Calculated properties

## antipolar orthorhombic (Pbca) HfO2 with Sn on 6.25% of the cation sites, clamped to the polar phase's (001) plane at +2% biaxial strain, in its own lowest orientation, one quasi-random Hf30Sn2O64 cell
HSE06 on r2SCAN+rVV10 geometries results
remark: not checked against measurements
ΔE_HOMO relative to the polar Pca2_1 film, aligned at the anions: -0.10 eV
CBM relative to the polar Pca21 film's CBM, anion-aligned: -0.15 eV

## tetragonal (P42/nmc) HfO2 with Gd on 6.25% of the cation sites and compensating vacancies on 1.56% of the O sites, clamped to the polar phase's (001) plane at +3% biaxial strain, in its own lowest orientation, one quasi-random Hf30Gd2O63 cell
HSE06 on r2SCAN+rVV10 geometries results
remark: not checked against measurements; the tetragonal cell is distorted, and is tetragonal only on average; 4f levels left out
ΔE_HOMO relative to the polar Pca2_1 film, aligned at the anions: -0.07 eV
CBM relative to the polar Pca21 film's CBM, anion-aligned: 1.10 eV

## Hf0.5Zr0.5O2 in the centrosymmetric, antipolar orthorhombic Pbca structure, lattice-matched to the polar phase's (011) plane under 0% biaxial strain, own minimum-energy orientation, cation disorder from a single Hf16Zr16O64 SQS
HSE06 on r2SCAN+rVV10 geometries results
remark: not checked against measurements
ΔE_HOMO relative to the polar Pca2_1 film, aligned at the anions: -0.12 eV
CBM relative to the polar Pca21 film's CBM, anion-aligned: -0.19 eV

## antipolar orthorhombic (Pbca) ZrO2 with Be on 3.12% of the cation sites and compensating vacancies on 1.56% of the O sites, clamped to the polar phase's (111) plane at 0% biaxial strain, in its own lowest orientation, one quasi-random Zr31BeO63 cell
HSE06 on r2SCAN+rVV10 geometries results
remark: not checked against measurements
ΔE_HOMO relative to the polar Pca2_1 film, aligned at the anions: -0.04 eV
CBM relative to the polar Pca21 film's CBM, anion-aligned: 0.13 eV

## HfO2 (polar orthorhombic Pca2₁) doped with Sr on 6.25% of the cation sublattice and charge-balanced by vacancies on 3.12% of O sites, lattice-matched to the polar phase's (001) plane under -2% biaxial strain, own minimum-energy orientation, cation disorder from a single Hf30Sr2O62 SQS
HSE06 on r2SCAN+rVV10 geometries results
remark: not checked against measurements
ΔE_HOMO relative to the polar Pca2_1 film, aligned at the anions: -0.04 eV
CBM relative to the polar Pca21 film's CBM, anion-aligned: -0.07 eV

## gadolinium-doped HfO2, antipolar orthorhombic phase (Pbca), 12.5% of cation sites doped, 3.12% of oxygen sites vacant as compensation, lattice-matched to the polar phase's (111) plane under -2% biaxial strain, own minimum-energy orientation, cation disorder from a single Hf28Gd4O62 SQS
HSE06 on r2SCAN+rVV10 geometries results
remark: not checked against measurements; 4f levels left out
ΔE_HOMO relative to the polar Pca2_1 film, aligned at the anions: -0.07 eV
CBM relative to the polar Pca21 film's CBM, anion-aligned: 0.14 eV

## scandium-doped Hf0.5Zr0.5O2, antipolar orthorhombic phase (Pbca), 12.5% of cation sites doped, 3.12% of oxygen sites vacant as compensation, lattice-matched to the polar phase's (001) plane under +2% biaxial strain, own minimum-energy orientation, cation disorder from a single Hf14Zr14Sc4O62 SQS
HSE06 on r2SCAN+rVV10 geometries results
remark: not checked against measurements
ΔE_HOMO relative to the polar Pca2_1 film, aligned at the anions: -0.08 eV
CBM relative to the polar Pca21 film's CBM, anion-aligned: -0.02 eV